{"compound": "bixbyite Y2O3", "system": "Bi_Y defect, Y site, CN = 6 (O), d_avg = 2.28 Å, M = 1 μB (q = -3), 0 μB (q = -4)", "method": "hybrid DFT (HSE06)", "remark": "one charge is never the lowest (negative U); it has rearranged away from the named sites; the same atoms are lower as another defect; such energies were too low in their lab check", "vertical photoionization energy (electron release from charge -4) [eV]": 1.48}
{"compound": "the fourth transition state in the aqueous oxidation of the Si-Si bond of Si(SiH3)F2-SiH3 (a cluster model of silicon) by HO2⁻", "system": "1 further explicit water, etchant at 1 mol/L, multistep oxidation; at this point: 2 Si-O bonds form, Si-Si breaks, O-O breaks and H transfer", "method": "B3LYP-D4/C-PCM", "Si-Si distance (bond to the leaving group) [Å]": 2.465, "magnitude of the imaginary frequency [cm-1]": 389}
{"compound": "the reaction Ru(C6H6)(chd)* → Ru(C6H6)* + chd* on Al-terminated RuAl(100) precovered with 6.2 CH3 per nm²", "system": "1.61 nm² cell, chd: 1,3-cyclohexadiene", "method": "rev-vdW-DF2", "remark": "this method missed its lab check on clean surfaces' barriers; the path may rise further; only an estimate, as no saddle converged; further bonds break past the saddle", "activation barrier from the adsorbed reactant [eV]": 4.58, "energy of the transition state relative to the gas-phase reactant [eV]": 3.80}
{"compound": "TiN", "space_group": "#225", "system": "(112) face, unreconstructed step vicinal to Ti-terminated (111), second-lowest-energy edge termination in PBEsol at midway chemical potentials, least-coordinated atom Ti with 3 neighbours, 0.33 excess N per step period relative to bulk and terraces", "method": "LDA on rescaled PBEsol geometries", "remark": "not checked against measurements", "work function [eV]": 4.11, "experiment": "TiN (Fm-3m): work function = 3.74 eV"}
{"compound": "hydrolytic cleavage of the germanium–oxygen bond of the GeO2 model compound Ge(OH)3-OGe(OH)3 by H2O in an aqueous medium", "system": "6 additional explicit water molecules, pure water, associative pathway, not the lowest one found", "method": "LC-ωPBE-D3(BJ)/SMD//B3LYP-D4", "remark": "this method missed its lab check", "Gibbs energy barrier at 25 °C (largest rise from the reactants or any minimum reached first) [kJ/mol]": 40.9}
{"compound": "4-layer GaS with AbbA BccB CbbC BccB stacking", "system": "stacking sequence read from the bottom up, capital letters denote anions", "method": "r2SCAN+rVV10", "remark": "not checked against measurements", "share of the conduction band minimum on layer 1 from the bottom [%]": 8, "share of the conduction band minimum on layer 2 from the bottom [%]": 36, "share of the conduction band minimum on layer 3 from the bottom [%]": 42, "share of the conduction band minimum on layer 4 from the bottom [%]": 14}
{"compound": "Al at the coincidence interface of Cu(111) with W(110)", "system": "substituting on the most open Cu site, one solute atom per 1.11 nm², matched at 10:8 surface cells, rotated by 5.3°, W strained by -0.3% and -2.3%", "method": "DFT (r2SCAN)", "remark": "not checked against measurements; an idealized interface, with no sites tried inside the W", "segregation energy from a substitutional site in bulk Cu (negative if bound) [eV]": -0.15}
{"compound": "ZB GaAs", "system": "V_Ga-S_As, charge 0, spin 1, about Cs symmetry, nucleus: As with 3 Ga at 2.44 to 2.46 Å, with the most spin, mean of 2 alike", "method": "r2SCAN on HSE06 geometries", "remark": "the ground state is unsure; the isotropic part lacks core polarization; in a test radical the isotropic part was over 25% off the all-electron value", "isotropic ⁷⁵As hyperfine coupling a [MHz]": 178, "axial ⁷⁵As hyperfine coupling b (A∥ = a + 2b) [MHz]": 64.0}
{"compound": "alpha-quartz SiO2", "space_group": "#154", "system": "Cu_i-Sn_Si, charge 0, spin 1/2, about C1 symmetry, nucleus: Si with 4 O at 1.59 to 1.62 Å, 3.21 Å from the atom with the most spin", "method": "r2SCAN on HSE06 geometries", "remark": "this charge is never the stable one", "net spin on the atom (in its Voronoi cell) [electrons]": 0.003}
{"compound": "Pd2Al3", "space_group": "#164", "system": "isolated 0.52 nm thick (0001) slab, 5 atomic layers thick, terminated on each side by Al 1.02 Å above the next Pd plane before relaxation, current in the [11-20] direction at 300 K", "method": "RPBE on rescaled r2SCAN geometries", "remark": "not checked against measurements", "ballistic conductance per width (Fermi level shifted by -0.2 eV) [G₀/nm]": 5.79, "ballistic conductance per width (Fermi level shifted by -0.1 eV) [G₀/nm]": 5.38, "ballistic conductance per width (Fermi level shifted by +0.1 eV) [G₀/nm]": 4.09, "ballistic conductance per width (Fermi level shifted by +0.2 eV) [G₀/nm]": 4.56}
{"compound": "NH2/H-terminated AlN(10-10) (one NH2 per surface Al, one H per surface N)", "system": "reaction N-H* + AlH3(NMe3) → N-AlH2(NMe3)* + H2 (first ligand exchange), periodic cell with a 0.93 nm² cross section", "method": "RPBE//r2SCAN+rVV10", "remark": "r2SCAN+rVV10 missed its lab check on barriers; a higher saddle may lie on the way; a lower path may exist; other bonds change too", "reverse barrier (from the adsorbed products) [eV]": 1.85}
{"compound": "bixbyite-phase In2O3(111) after hydroxylation, with 3.4 OH/nm² in bridging positions", "system": "surface In atom (bonded to 5 O, and to O of the adsorbate; 1.4 Å below the adsorbate-free surface's top heavy atom; one of 2 alike) beside the adsorbed product of the step OH* + HCOOH → O2CH* + H2O, coverage = 0.56/nm2", "method": "PBEsol ΔSCF on r2SCAN+rVV10 geometries", "remark": "its calibration, in a metal, may not carry over; the product may have lower forms", "core-level In 3d5/2 binding energy (from the vacuum level of the adsorbate-free surface, calibrated to one measured line) [eV]": 448.34}
{"compound": "zinc blende Si0.5Ge0.5", "space_group": "#216", "system": "V_Ge-C_Si, ordered compound, not a random alloy, M_tot(q = -1) = 1 μB, M_tot(q = -2) = 0 μB", "method": "HISS", "remark": "the same atoms are lower as another defect; such values missed their lab check", "emission width at 0 K (hole capture at charge -2) [eV]": 0.16}
{"compound": "dissociation step *CCO → *CO + *C on the (100) facet of Ir", "method": "RPBE//rev-vdW-DF2", "activation barrier from the adsorbed reactant [eV]": 0.60}
{"compound": "SiC", "space_group": "#186", "system": "Ge substituting for Si at the C-core basal-plane 90° Shockley partial, 4H polytype, Burgers vector 1/3⟨1-100⟩, line along ⟨11-20⟩, glide plane (0001), core structure: glide set, with the double-period reconstruction, one defect per 12.3 Å of line", "method": "DFT (r2SCAN)", "distance from Ge to its nearest atom (at the core, charge 0) [Å]": 1.96, "Löwdin charge of Ge (at the core, charge 0) [e]": 0.88, "distance of its best site from the core's centre (charge 0) [Å]": 3.6, "excess Voronoi volume of its best site in the clean core (charge 0) [%]": 6.5}
{"compound": "theta-Al2O3", "system": "N_O-Hf_Al, charge -1, spin 1/2, on the Al site with 6 O at a mean 1.93 Å and the O site with 4 Al at a mean 1.93 Å, about Cs symmetry, nucleus: Al with 4 O at 1.75 to 1.80 Å, 2.98 Å from the atom with the most spin, mean of 2 alike", "method": "hybrid DFT (HSE06)", "remark": "the isotropic part lacks core polarization", "principal ²⁷Al hyperfine value (smallest in size) [MHz]": 24.9, "principal ²⁷Al hyperfine value (middle in size) [MHz]": 25.9, "principal ²⁷Al hyperfine value (largest in size) [MHz]": 48.8}